First-principles data

We ran ωB97X-D3(BJ) on the metathesis reaction Hf(CH₃)I₃ + Al(CH₃)₃ → Hf(CH₃)₂I₂ + Al(CH₃)₂I in the gas phase and found that its length of the reacting Hf–I bond in the first reactant is 2.66 angstrom, its Hf-I Mayer BO (reacting bond, reactant 1) is 1.20, its Hirshfeld charge of Hf in the first reactant is 0.49 e, its reacting Al-C bond distance in reactant 2 is 1.96 angstrom, its Mayer bond order (MBO) of the reactive Al–C bond in the second reactant is 1.05 and its Hirshfeld charge at the Al center of the second reactant is 0.59 e.